Computed values

| Compound | Space group | System | Functional | Remark | Electronic DOS in a window of about ±0.2 eV centered on the Fermi energy [states/eV per atom] |
|---|---|---|---|---|---|
| Gd2Au2Sn | No. 127 | (100) face, slab thickness = 3.9 Å | MS0 | doubtful | 0.647 |